We ran r²SCAN on oxygen vacancy near the Al2O3/Ge(001) interface (0.4 Å into amorphous Al2O3 from interface 1, the upper Ge(001) face against Al2O3) (remark: one site in one model; one charge is only metastable; includes a wider rearrangement of the stack; the carrier is trapped on other atoms nearby; its rebonding leaves an atom further out short of a bond; the same calculation in HSE06 missed its lab check) and found that its transition level above valence band of Ge (0/-1) is 0.71 eV, its transition level above valence band of Ge (0/-2) is 0.56 eV and its transition level above valence band of Ge (-1/-2) is 0.40 eV.
When an O vacancy near the interface of GeO2 on Ge(001) (2.7 Å into the amorphous GeO2 from interface 1, at a site bonded to 2 Ge) is calculated with HISS (remark: one site in one model; one charge is only metastable; includes a wider rearrangement of the stack; the carrier is trapped on other atoms nearby; its rebonding leaves an atom further out short of a bond; a charge may be bound only by the small cell; the same calculation in HSE06 missed its lab check), the transition level above valence band of Ge (0/-1) is 1.25 eV.
We ran r²SCAN on a Ge vacancy near the interface of SiO2 on Ge(001) (0.8 Å into the Ge from interface 1, at a site bonded to 2 Ge + 2 O) (remark: one site in one model; includes a wider rearrangement of the stack; the carrier is trapped on other atoms nearby; not converged with the cell's size; the same calculation in HSE06 missed its lab check) and found that its transition level above valence band of Ge (0/-1) is 0.04 eV.
When a germanium monovacancy near the interface of HfO2 with the (001) face of germanium (Ge region, 7.5 Å from its upper (001) boundary with HfO2 (interface no. 1), 4 Ge in the site's first coordination shell) is calculated with TASK (remark: one site in one model; a nearby site is lower; a lower state of another sort isn't counted; not converged with the cell's size; the same calculation in HSE06 missed its lab check), the transition level above valence band of Ge (0/-1) is 0.32 eV.